CuBaSF in P4/nmm by r²SCAN -> conduction-band density-of-states effective mass 0.60 m_e, effective density of states for electrons at T = 300 K 1.2e+19 cm^-3, energy of the next conduction band above the lowest one 0.39 eV, valence-band hole effective mass 1.3 m_e, m_h* (DOS) 4.3 m_e, N_V (300 K) 2.3e+20 cm^-3
V15WFe4 in P4/mmm by r²SCAN -> resistivity–mean free path product along the worst axis 13.6 ×10⁻¹⁶ Ω m², degree of spin polarization of the current -38 %
In6TiHf5 in Immm by r²SCAN -> mean Bader effective charge Q_B of Hf 0.79 e, mean Bader effective charge Q_B of Ti 0.85 e, mean Bader effective charge Q_B of In -0.80 e
ordered YTe0.5S0.5 in R3m by r2SCAN+rVV10 -> wavelength at the reflectance minimum 440 nm, reflectance at the dip 21 %
V2MgCl6 in C2/m by r2SCAN+U+rVV10 shifted to the HSE06 gap -> threshold energy for direct absorption of 1 per micrometer 4.50 eV, calculated absorption onset relative to the band gap 0.14 eV, threshold energy for direct absorption of 10 per micrometer 5.62 eV, direct-transition absorption coefficient α(589 nm) 0.00 per μm, ideal solar cell efficiency for a 0.5 μm thick absorber with direct absorption only 0.0 %
CrSnP2O8 in P2_1/m by r2SCAN+U -> minimum phosphorus–oxygen bond distance d_min 1.50 angstrom, minimum chromium–oxygen bond distance d_min 1.98 angstrom, minimum tin–oxygen bond distance d_min 2.00 angstrom
Na2CuV2O4F6·2H2O in P21/c by r²SCAN -> site-projected magnetic moment of Cu 0.71 μB
Y2Pt4InAl in P-3m1 by r²SCAN -> mean Bader effective charge Q_B of Y 1.82 e, mean Bader effective charge Q_B of Pt -1.52 e, mean Bader effective charge Q_B of In 0.66 e, mean Bader effective charge Q_B of Al 1.78 e
Mo2NbTi in P4/mmm by r²SCAN -> energy width ΔE of the hyperbolic window 0.00 eV, average interband contribution to Im(ε) in the 800–2500 nm range 36
IrMg2Y in Cmcm by r²SCAN -> interband contribution to ε_2 at 0.5 eV 57, interband contribution to ε_2 at 0.75 eV 40, interband contribution to ε_2 at 1 eV 29, interband contribution to ε_2 at 1.25 eV 20, interband contribution to ε_2 at 1.5 eV 18, interband contribution to ε_2 at 2 eV 14
K3Y2AcO6 in C2/m by r²SCAN -> minimum yttrium–oxygen bond distance d_min 2.29 angstrom, minimum actinium–oxygen bond distance d_min 2.49 angstrom, minimum potassium–oxygen bond distance d_min 2.67 angstrom
V2TiTe6 in P-1 by r2SCAN+rVV10 -> total DOS at the Fermi energy calculated with SOC 0.35 per eV per atom